Crystal, System, Functional, Shortest O-W bond length between adsorbate and surface [angstrom]
H₂O on the bare tungsten (110) surface, "coverage 0.88 × 10¹⁴ cm⁻², molecular state", vdW-DF2, 2.39